DFT results

Task: estimate the r2SCAN meta-GGA result for MoAgSi2 (P4/nmm).
Answer: ρ 7.47 g cm⁻³, energy above the convex hull of competing phases 50 meV/atom, cohesive energy 4.76 eV atom⁻¹ and electronic DOS g(E<sub>F</sub>) 0.17 per eV per atom

Q: What does r2SCAN meta-GGA give for vanadium zinc silicide (V<sub>4</sub>ZnSi<sub>3</sub>) (R3, #146)?
A: The ρ is 5.48 g cm⁻³, the energy above the convex hull of competing phases is 268 meV/atom, the cohesive energy is 4.52 eV atom⁻¹ and the electronic DOS g(E<sub>F</sub>) is 0.62 per eV per atom.

Q: What does r2SCAN+U give for NiWSiO<sub>6</sub> (P1, #1)?
A: The ρ is 5.72 g cm⁻³ and the energy above the convex hull of competing phases is 35 meV/atom.

Q: What does r2SCAN+rVV10 give for MgCdTeSe (R3m)?
A: The ρ is 4.69 g cm⁻³, the energy above the convex hull of competing phases is 72 meV/atom and the cohesive energy is 3.01 eV atom⁻¹.

Q: What does r2SCAN meta-GGA give for calcium cobalt iron nitride (Ca<sub>2</sub>CoFe<sub>2</sub>N<sub>3</sub>) (Cc, #9)?
A: The ρ is 4.49 g cm⁻³, the energy above the convex hull of competing phases is 83 meV/atom and the cohesive energy is 4.65 eV atom⁻¹.

Task: estimate the r2SCAN+rVV10 result for scandium magnesium titanium antimonide (ScMg<sub>3</sub>TiSb<sub>4</sub>) (Cmc2<sub>1</sub>, #36).
Answer: ρ 5.07 g cm⁻³, energy above the convex hull of competing phases 160 meV/atom, cohesive energy 3.36 eV atom⁻¹ and electronic DOS g(E<sub>F</sub>) 0.43 per eV per atom

Q: What does r2SCAN meta-GGA give for Sc<sub>2</sub>B<sub>3</sub>N<sub>5</sub> (C2, #5)?
A: The ρ is 3.32 g cm⁻³, the energy above the convex hull of competing phases is 236 meV/atom and the cohesive energy is 6.52 eV atom⁻¹.

Q: What does r2SCAN+rVV10 give for LaYMn<sub>2</sub>As<sub>2</sub>Te<sub>2</sub> (Pmm2, #25)?
A: The ρ is 5.88 g cm⁻³, the energy above the convex hull of competing phases is 43 meV/atom and the cohesive energy is 4.53 eV atom⁻¹.